DFT results

According to r2SCAN meta-GGA, Y3GaO6 (space group Cmc21) (at 2.5 GPa) has a volume of 13.1 Å³ per atom.

At the DFT (PBEsol) level, AlRu4Hf3 (space group R-3m, No. 166) shows a volume of 15.7 Å³ per atom.

According to r2SCAN+SOC, Ag4PdCa5 (space group P4/mmm, No. 123) (-0.5% uniaxial strain along [100]) has a volume of 24.2 Å³ per atom.

According to rVV10, Ta2NiF12 (space group P-1, No. 2) has a formation energy of -3.06 eV per atom.